With RPBE on r²SCAN+rVV10 geometries, we obtain for the TiN/o-Hf<sub>0.5</sub>Zr<sub>0.5</sub>O<sub>2</sub>/TiN stack in short circuit ((001)-oriented Pca2_1 film, Ti-terminated (111) electrodes) (8 cation planes (ordered alloy), rock-salt TiN under strain to fit the film, abrupt single-domain interfaces, polarization taken relative to cubic fluorite, Ru for the metal of the electrode's first plane at the top interface, polarized toward the top interface) (remark: not checked against measurements; the reference film became distorted at an interface) an n-type barrier-height shift at the top interface compared with the unmodified one of 2.14 eV.
Calculations on a shorted capacitor of wurtzite Al0.67Sc0.33N (0001) between Ti-ended TiN(111) electrodes (8 cation planes thick, ordered alloy with zigzag chains of the rarer cation, rock-salt TiN strained to fit the film, abrupt single-domain model, with Nb in place of the metal of the electrode's first plane at its top interface, polarized away from the top interface) with r²SCAN+rVV10 (remark: not checked against measurements; the electrode is strained by up to 5.6%) yield an n-type barrier-height shift at the top interface compared with the unmodified one of -0.01 eV.
Calculations on a shorted capacitor of polar (Pca21) Hf0.5Zr0.5O2 (001) between W(110) electrodes (8 cation planes thick, ordered alloy, bcc W strained to fit the film, abrupt single-domain model, polarization counted from cubic fluorite, with Ru in place of the metal of the electrode's first plane at its top interface, polarized away from the top interface) with r²SCAN+rVV10 (remark: not checked against measurements) yield an n-type barrier-height shift at the top interface compared with the unmodified one of 0.40 eV.